Simulation summary

Crystal, System, Theory, Remark, Nuclear quadrupole interaction constant C_Q(¹¹⁵In) [MHz], η (EFG)
amorphous form of InGaZnO4, "In atom (bonded to 4 O; to 5 O without the defect; 3.29 Å from the defect) at interstitial H (charge -1; as H on metal; nearest metals Zn at 1.6 Å, Zn at 1.7 Å, In at 3.2 Å, In at 3.2 Å and Ga at 3.3 Å)", r2SCAN, "such values missed their lab check, which had only other elements; a learned potential made the glass; usually not the lowest form at this charge", 115, 0.17